First-principles data

fourfold vacancy beside Sc in HfO2 at Δμ(O) = −4.1 eV by HSE06 => relaxation energy of the first added electron 1.26 eV, optical detrapping energy of the first captured electron 3.35 eV
Cl (CN = 4) neighboring Sn and Al (Y2O3 host, Δμ(O) = −4 eV) by VASP (HSE06 single points, Freysoldt) => relaxation energy of the first added electron 1.40 eV, optical detrapping energy of the first captured electron 3.45 eV, U value of the defect -0.468 eV